First-principles data

Calculations on intermetallic MnIr2Al4 [Immm] with DFT-r2SCAN yield a formation energy of -0.59 eV/atom.
Calculations on SrLaTiMoO6 [Pc] with DFT-HSE06 yield a formation energy of -2.97 eV/atom.
With r²SCAN+rVV10, we obtain for the rubidium thallium nickel sulfide RbTlNi3S4 [Cmmm] a formation energy of -0.68 eV/atom.
Calculations on VI3 [P63/mcm] with r²SCAN+rVV10 yield a formation energy of -0.69 eV/atom. In the lab, VI3 (phase not stated) shows a formation enthalpy of -280.3 kJ/mol (298 K).
Calculations on intermetallic Fe6NiGa [Fm-3m] with DFT-r2SCAN yield a formation energy of -0.04 eV/atom.
Calculations on intermetallic MgMn4CoNi4 [P4/m] with DFT-r2SCAN yield a formation energy of -0.26 eV/atom.
With DFT-r2SCAN, we obtain for the strontium protactinium oxide SrPa2O6 [Fddd] a formation energy of -3.86 eV/atom.
Calculations on the lanthanum aluminum hafnium oxide LaAlHfO5 [C2/c] with DFT-PBE yield a formation energy of -3.33 eV/atom.
Calculations on barium hexafluoroiridate(IV) [R-3] with DFT-r2SCAN yield a formation energy of -2.73 eV/atom.
Calculations on the rubidium indium tin selenide RbInSn2Se6 [P1] with DFT-r2SCAN yield a formation energy of -0.72 eV/atom.
Calculations on the iron vanadium oxide FeVO3 [Pna21] with r²SCAN+U yield a formation energy of -2.09 eV/atom.
Calculations on GeP [P3m1] with r²SCAN+D4 yield a formation energy of 0.10 eV/atom. As measured, GeP (C2/m) has a formation enthalpy of -21 kJ/mol (298.15 K).